With r²SCAN, we obtain for orthorhombic RbEu2F7 [Cmmm] an energy above the ground-state hull of 58 meV/atom, a cohesive energy per atom of 4.88 eV per atom and a volumetric mass density of 4.70 g cm⁻³.